rMGGAC gives Sb substituting for Si in Mg2SiO4 (space group P-3m1) (1 in 6) a net spin moment of the cell of 1.005 μB and a largest spin moment on one atom of 0.229 μB.

SevenNet-l3i5 (machine-learned potential) predicts that the neutral Pt vacancy (V_Pt) (site 4 of 4) in Cu1 Pt8 Y3 (space group P1, no. 1) (36-atom cell, from the pure elements) has a formation energy of 1.47 eV.

SCAN+rVV10 predicts that the (110) surface plane of rutile molybdenum dioxide (space group P4_2/mnm, no. 136) (6.9 Å film) has a density of states within about 0.2 eV of the Fermi level of 0.468 states/eV per atom.

PBEsol+DMFT predicts that Pd on the Ni site (Pd_Ni) (next to 12 Ni) in Co1 Ni7 (space group Fm-3m, no. 225) (1 in 28) has a largest lasting moment of a d shell in the paramagnet of 1.458 μB and a largest instantaneous moment of a d shell of 1.815 μB.

PBEsol predicts that the neutral Se vacancy (V_Se) (next to 3 Ga) in a sheet of ordered In0.25Ga0.75Se0.75S0.25 (48-atom cell) has an electron affinity of 4.51 eV.

MACE-MPA-0 (machine-learned potential) predicts that Fe7 Pd1 Pt6 (space group P4/mmm, no. 123) has a shear modulus (Hill average) of 84.97 GPa, a Young's modulus (Hill average) of 223.2 GPa, an elastic constant C11 of 375.2 GPa, an elastic constant C12 of 100.8 GPa, an elastic constant C13 of 156.4 GPa and an elastic constant C33 of 236.4 GPa.

r2SCAN+D3(BJ)-ATM gives the (100) surface of HfRuSi (space group Pnma) (9.5 Å film) a surface energy of 3.05 J/m2.

r2SCAN gives the neutral Ta vacancy (V_Ta) (site 1 of 2) in N5 Ta3 W2 (space group P-6m2, no. 187) (40-atom cell, from the pure elements) a formation energy of 1.22 eV.

r2SCAN gives Ni on the Ir site (Ni_Ir) in Co1 Ir1 Ru2 (space group P-6m2, no. 187) (12.5% Ni) a density of states within about 0.4 eV of the Fermi level of 1.025 states/eV per atom, a spin polarisation near the Fermi level of 1.62 %, a net spin moment of the cell of 14.67 μB and a largest spin moment on one atom of 1.770 μB.

optPBE-vdW gives the (010) surface plane of Ba1 Bi2 O6 (space group Fddd, no. 70) (6.1 Å film) (remark: doubtful: it includes the strain energy of another functional's geometry) a surface energy of 0.81 J/m2.

PBEsol predicts that Co substituting for Pt (site 4 of 4) in V2Pt9Au (space group P4/mmm) (1 in 18) has a substitution energy of 0.31 eV.

r2SCAN predicts that monoclinic AlNbO4 (space group C2/m) has a calculated widest gap near the Fermi level of 4.022 eV and a calculated gap between filled and empty levels of 4.022 eV.

HSE12 predicts that K1 Li1 Sb1 Tl1 (space group R3m, no. 160) has a calculated band gap of 0.75 eV.

LDA gives the (010) surface of YHOSe (space group P21/m) (11.8 Å film) an electron affinity of 2.78 eV.

HSE06+D3(BJ) predicts that a nanosheet of Mo1 S4 Ti1 (space group Cm, no. 8) (1 layer) (remark: doubtful: this k-mesh is coarse for a metal) has an ionization potential of 6.54 eV.

r2SCAN predicts that Au1 La2 Pd3 Sb4 (space group P-4m2, no. 115) has a lattice constant a of 4.714 Å and a lattice constant c of 10.53 Å.